First-principles data

HfBa2S2Te2 [I4/mmm] by PBEsol → incompressibility 51 GPa
MgCd3Pt4In4 [P-43m] by r2SCAN+rVV10+SOC → formation energy -0.5 eV per atom